First-principles data

With LAK on r2SCAN geometries, we obtain for a Zn atom (neighbours O at 1.86, 1.87 and 2.02 Å; nearest metal Zn at 2.79 Å; 1.94 Å from the defect) at an O vacancy (charge +1; the missing O was bonded to 1 Ga and 2 Zn; nearest metals Ga at 1.6 Å, Zn at 1.9 Å, Zn at 1.9 Å, Zn at 3.4 Å and Zn at 3.5 Å) in a-GaZnO (Ga:Zn = 1:1) (remark: a learned potential made the glass; this form is never the stable one in HSE06) a site-projected s spin magnetisation (PAW sphere) of 0.007 electrons, a p spin population ρp inside the atom's PAW sphere of 0.018 electrons and a spin-up minus spin-down d occupation in the atom's PAW sphere of 0.018 electrons.
Calculations on the jump of one host Mo atom into a neighboring Mo vacancy in Al8Mo3 in C2/m (3.63 Å jump with fractional vector 0, -1, 0, from the 2a Mo site to an equivalent one, cell with β = 101°) with RPBE + a wind-force scattering model (remark: the same calculation in r2SCAN missed its lab check; may be far off, as the crystal has few carriers; rough, as the atom's moment jumps along the path; rough, as its electronic state may switch along the path; not relaxed in its magnetic state; another atom leaves its site on the way; its sign is often wrong in transition metals) yield an electron-wind coefficient K = Z*_wind ρ for current along the jump (negative for a push along the electron flow) of 2545 μΩ-cm.
Calculations on O-deficient antipolar orthorhombic (Pbca) Hf0.25Zr0.75O2 with 4.69% of the O sites vacant, uncompensated (relaxed lattice parameters and positions (zero stress), one Zr24Hf8O61 SQS, no configurational averaging) with HSE06 on r2SCAN+rVV10 geometries (remark: not checked against measurements) yield a highest occupied level relative to that of the polar Pca2_1 phase, aligned at the anions of 0.01 eV and a CBO with respect to the polar Pca21 phase, aligned at the anions of -0.01 eV.
Calculations on a surface Ru atom (bonded to 9 Ru, and to C and Al of the adsorbate; 0.1 Å above the adsorbate-free surface's top heavy atom; one of 2 alike) beside the adsorbed product of the step AlMe3 → AlMe2* + Me* on pristine ruthenium (0001) substrate (coverage 0.99 × 10¹⁴ cm⁻²) with r2SCAN ΔSCF on r2SCAN+rVV10 geometries (remark: its lab check passed, but had no case like this; the product may have lower forms) yield an EB(Ru 3d5/2) (EF = 0, calibrated to one experimental line) of 279.73 eV, a Ru 3d5/2 BE shift from the substrate signal of -0.26 eV, an initial-state contribution to the Ru 3d5/2 core-level shift relative to the substrate peak of -0.27 eV and a final-state term of ΔEB(Ru 3d5/2) relative to the substrate peak of 0.01 eV.
Calculations on a phosphorus–hydrogen defect pair (P(Si)–H(i)) in 4H-SiC (Si_h site, net magnetic moment 0 μB at q = +2 and 1 μB at q = +1, not the lowest-energy form but a metastable one at q = +2) with HISS (remark: one charge is never the lowest (negative U); the pair isn't bound at some charges; such values missed their lab check) yield an E(q = +2, Req of q = +1) − E(q = +2, Req of q = +2) of 1.54 eV.
Calculations on Zr on Si's site in beta-Si3N4 in P63/m (in its lowest form at each charge) with DD-r2SCAN (remark: the supercell may bias an open shell's anisotropy; not checked against measurements) yield a P_min (q = -1, EF at VBM), lowest principal value of the elastic dipole tensor Pij (P > 0 for expansion) of 14.7 eV, an elastic dipole P_mid (intermediate eigenvalue, positive for outward expansion of the crystal), charge -1, EF = VBM of 27.0 eV and a largest elastic dipole eigenvalue at charge -1, Fermi energy at the valence-band maximum (positive if the lattice expands) of 31.0 eV.
Calculations on a carbon atom occupying an indium lattice site (CIn) in w-InN with r²SCAN yield a dNN(C–N) at q = +1 of 1.41 Å and a distance of the C atom from the lattice site, charge +1 of 0.65 Å.
With r²SCAN, we obtain for an O atom (bonded to 1 In and 3 Zn; to 4 Zn without the defect; 3.01 Å from the defect) at interstitial H (charge -1; as H on metal; nearest metals Zn at 1.6 Å, Zn at 1.7 Å, Zn at 2.4 Å, Zn at 2.6 Å and Zn at 3.1 Å) in a-InZnO (In:Zn = 1:5) (remark: not checked against measurements; a learned potential made the glass; usually not the lowest form at this charge; without the cell's charged background, about 0.2 eV higher per unit of positive charge; with the core hole its sign may differ) an O 1s binding energy shift in the initial-state approximation, relative to the O mean in the pristine film of 0.22 eV and an initial-state O 1s core-level binding energy shift relative to the same atom in the defect-free structure of 0.03 eV.